Crystal  Space group  Case  Theory  Remark  Result
Ge  -  complex of a substitutional N impurity and a monovacancy, net spin 1 μB at charge -2 and 0 μB at charge -3  DD-r2SCAN  depends on the cell's size; such barriers missed their lab check, and real ones can be far lower  height of the crossing point above the initial-state minimum in the configuration coordinate diagram, electron capture at q = -2 0.00 eV; Eb (Marcus), electron capture, q = -2 0.00 eV
the aqueous cleavage of the Si-N bond of SiF3-NHSiH3 (a cluster model of silicon nitride) by OH⁻  -  3 further explicit waters, etchant at 1 mol/L, associative path  LC-ωPBE-D3(BJ)/SMD//B3LYP-D4  this method missed its lab check; in ωB97M-V/SMD it lies below a neighboring minimum, so is no barrier from that side  relative Gibbs energy of the third transition state (hydrogen transfer, 25 °C, separated reactants = 0) -22.8 kJ mol⁻¹
gas-phase reaction Cu(acac)(thf) → Cu(acac) + THF  -  acac: acetylacetonato, thf: tetrahydrofuran  a collision-limit estimate on ωB97M-V//PBE0-D3(BJ)  not checked against measurements  log10 of the upper-bound first-order rate constant (s⁻¹) in the high-pressure limit at 200 °C 9.0; log10 of the upper-bound first-order rate constant (s⁻¹) in the high-pressure limit at 300 °C 10.6; log10 of the upper-bound first-order rate constant (s⁻¹) in the high-pressure limit at 400 °C 11.7
amorphous In-Ga-Zn oxide (In:Ga:Zn = 2:2:1)  -  O atom (neighbours In at 2.07 Å (which has 5 O), In at 2.09 Å (6 O), In at 2.12 Å (6 O)), defect-free, quenched sample 2, 1 eV broadening, energy scale calibrated to ZnO's measured peak  r2SCAN with a full core hole  not checked against measurements; a learned potential made the glass  O K-edge XANES peak height (absolute cross section, peak 1 of 4) 0.93 Mb; O K-edge XAS peak cross-section (peak 2 of 4) 0.75 Mb; σ_peak (O K-edge XAS, peak 3 of 4) 0.69 Mb; maximum cross-section of the 4th of 4 peaks in the O K-edge absorption spectrum 0.35 Mb
rhombohedral BaTiO3  R3m, rhombohedral  interstitial K atom, in the growth that favours it most, with chemical potentials relative to the elements of 0 eV for K  r2SCAN with HSE06 band edges  a lower state may be missing; not checked against measurements  charge-state +1 formation energy (EF at the VB maximum) 3.08 eV; formation energy with the Fermi level at midgap 5.05 eV
a-Si3N4 with 4.3 NH2/nm² and 4.3 NH/nm²  -  reaction [C5H7O2]* + Ru(chd)(CO)3 → [C5H7O2]Ru(chd)(CO)2* + CO (Ru(chd)(CO)3 = tricarbonyl(1,3-cyclohexadiene)ruthenium) at a full inhibitor layer of acetylacetone (enol) (bound by Hacac + NH2* → C5H7O2* + NH3; 3.4 per nm²), 1.16 nm² cell, gas at 10 Pa  transition-state theory on optB88-vdW//r2SCAN+rVV10  not checked against measurements; its edge-sharing tetrahedra may be unusually reactive; one patch of a glass that a learned potential made; the slab has a lower form; with estimated vibrations  −kB d ln k_des/d(1/T) of the gaseous product at 250 °C 0.20 eV; log10(k_des/s⁻¹) of the gaseous product at 250 °C 12.0
pair of neutral C and Hf atoms in vacuum  -  lowest electronic state found  scalar-relativistic r2SCAN  -  HOMO energy at 1.1 Å -3.81 eV; HOMO energy at 1.2 Å -3.92 eV; HOMO energy at 1.3 Å -4.25 eV; HOMO energy at 1.4 Å -4.47 eV; HOMO energy at 1.5 Å -4.67 eV; HOMO energy at 1.6 Å -4.80 eV
the reaction H2* + Cl* → HCl* + H* on Si-terminated IrSi(011) (axes b < a < c)  -  -  harmonic transition-state theory on rev-vdW-DF2  this method missed its lab check on barriers  log10 of the forward rate constant in s⁻¹ at 200 °C, per site at unit coverages 0.3; log10 of the forward rate constant in s⁻¹ at 300 °C, per site at unit coverages 1.9; log10 of the forward rate constant in s⁻¹ at 400 °C, per site at unit coverages 3.0; log10 of the reverse rate constant in s⁻¹ at 300 °C, per site at unit coverages 10.1
non-crystalline In-Zn oxide of metal composition In:Zn = 1:1  -  O atom (bonded to 2 In and 1 Zn at 1.93 to 2.08 Å), defect-free, quenched sample 3  LAK on r2SCAN geometries  such values missed their lab check; a learned potential made the glass  C_Q(¹⁷O) 3.58 MHz
MoO2Cl(a) → MoOCl(a) + O(a) on the Si-terminated (112) face of the tetragonal polymorph of MoSi2  -  -  harmonic transition-state theory on r2SCAN+rVV10//rev-vdW-DF2  the same calculation in rev-vdW-DF2 missed its lab check on barriers; the saddle has no imaginary mode on a rigid slab  log10 of the reverse rate constant in s⁻¹ at 300 °C, per site at unit coverages 2.3
Co(0001) with a quarter monolayer of S  -  -  RPBE  the added element's arrangement is assumed  workfunction 5.25 eV
hydroxylated monoclinic ZrO2(-111), with 4.5 bridging OH per nm²  -  surface O atom (bonded to H and Zr, and to Si of the adsorbate; 0.5 Å above the adsorbate-free surface's top heavy atom) beside reacted SiH2Cl2 (split into SiH2 (on O) and 2 × Cl (on Zr)), coverage 0.75 per nm²  HSE06 ΔSCF on r2SCAN+rVV10 geometries  its lab check passed, but had no case like this; other products may be lower  O 1s XPS binding energy referred to the vacuum level of the surface before adsorption and calibrated to a single measured peak 537.59 eV; ΔBE(O 1s) vs. the substrate peak 2.96 eV